Calculated properties

When the Ruddlesden-Popper barium orthoplumbate (0 0 1) surface (space group #139) (film 6.6 angstroms in thickness) is calculated with PBE0@PBE, the VBM depth below vacuum is 5.10 eV.
We ran DFT (PBEsol) on the (010) surface of MgZn2Se3 (space group Imm2) (6.1 Å film) and found that its VBM depth below vacuum is 6.08 eV.
When the ZnHgSeTe (11-20) surface (space group #160) (film 4.4 angstroms in thickness) is calculated with PBE+D4, the VBM depth below vacuum is 5.34 eV.
When the B1 sodium hydride (0 0 1) surface (film 21.5 angstroms in thickness) is calculated with DFT (PBEsol), the VBM depth below vacuum is 4.15 eV.